- wurtzite ZnO, point defect Fe_{Zn}, charge +1, spin 5/2, about C3v symmetry, nucleus: Zn with 4 O at 1.95 to 2.03 Å, 3.26 Å from the atom with the most spin, mean of 9 alike: r2SCAN on HSE06 geometries quadrupole coupling constant of ⁶⁷Zn 11.0 MHz, net spin within the atom's Voronoi cell 0.007 electrons
- InGaZnO4 (P2/m, no. 10), point defect N_{O}, Ga and Zn ordered in rows, charge +1, spin 1, on the O site with 2 Ga and 2 Zn at a mean 1.99 Å, about Cs symmetry, nucleus: Zn with 3 O at 1.95 to 1.97 Å and 1 N at 2.04 Å, 2.04 Å from the atom with the most spin, mean of 2 alike: HSE06 (remark: this charge is never the stable one) quadrupole coupling constant of ⁶⁷Zn 22.3 MHz, quadrupolar asymmetry parameter η_Q 0.50, net spin within the atom's Voronoi cell 0.050 electrons, net s-electron spin within the atom's projector augmented-wave sphere -0.008 electrons, site-projected net spin of p character (PAW sphere) 0.009 electrons, d-projected spin magnetization within the atom's PAW sphere 0.049 electrons